Simulation summary

[r²SCAN] Ba3CrO5 (I4/mcm, no. 140): magnetic moment per atom = 0.00 Bohr magnetons per atom
[PBEsol] LaRuSi (P4/nmm, no. 129) (remark: without LO-TO splitting): top zone-centre optical mode = 360 cm^-1
[PBE] HfZrNiSi4 (Cmcm, no. 63): volume = 15.7 Å^3/atom
[LDA] Ca2TiNbO6 (P4/mmm) (remark: doubtful: it includes the strain energy of another functional's geometry): formation energy = -3.32 eV/atom
[PBEsol] TiBi2AlO6 (R3, no. 146), +1.5% shear strain between [11-20] and [0001]: near-Fermi-level density of states (DOS, window half-width ≈ 0.2 eV) = 0.333 states/eV per atom, elastic strain energy = 0.574 meV atom⁻¹, shear stress = 1.057 GPa
[WC] MgZnO2 (R-3m, no. 166) (remark: doubtful: it includes the strain energy of another functional's geometry): energy difference ΔE with respect to the C2/m phase = 4.20 meV atom⁻¹
[GFN1-xTB (tight binding)] BAl3P2As2 (Pmm2, no. 25): G_VRH = 38.46 GPa, modulus of elasticity (Hill average) = 100.0 GPa, Poisson's ratio from the Hill-averaged bulk and shear moduli = 0.300, Vickers hardness (empirical model) = 5.808 GPa, aggregate compressional wave velocity VP = 6.391 km s⁻¹, aggregate shear-wave velocity VS = 3.413 km s⁻¹
[PBE+D3(BJ)] LaLuH6 (R-3m, no. 166): theoretical electronic band gap = 0.00 eV